Computed values

| crystal | symmetry | system | method | result |
|---|---|---|---|---|
| cesium actinium fluoride CsAc₂F₇ | Cmmm | - | HISS+SOC | calculated lowest direct band-gap energy E_dir 8.280 eV |
| Mg3Zn2STe4 | Cm | - | r2SCAN | volume per atom 29.6 Å^3/atom |
| In2SbTe | P4/mmm | (110) surface, 6.1 Å film | r2SCAN | surface energy per unit area 0.23 J/m2 |
| CaPdCuGa | R3m | neutral Ca-on-Pd antisite, 32-atom cell | HSE06 | DOS within ~0.4 eV of E_F 0.371 states/eV per atom |